DFT results

At the hybrid DFT (HSE06) level, Au on Si's site next to interstitial Li in diamond cubic Si [Fd-3m] (charge -1, spin 1/2, about C1 symmetry, nucleus: Si with 4 Si at 2.36 to 2.37 Å, 3.86 Å from the atom with the most spin) (remark: the isotropic part lacks core polarization) shows a Si-29 contact hyperfine constant of -24.8 MHz and an anisotropic ²⁹Si hyperfine constant b (A∥ = a + 2b) of -3.96 MHz.
At the PBEsol on HSE06 geometries level, interstitial Rh in 4H-silicon carbide [No. 186] (4H polytype, charge +1, spin 1, about C3v symmetry, nucleus: Si with 4 C at 1.85 to 1.88 Å, 4.0 Å from the atom with the most spin, mean of 3 alike) (remark: the ground state is unsure; the isotropic part lacks core polarization) shows a Si-29 contact hyperfine constant of -26.3 MHz and an anisotropic ²⁹Si hyperfine constant b (A∥ = a + 2b) of -3.39 MHz.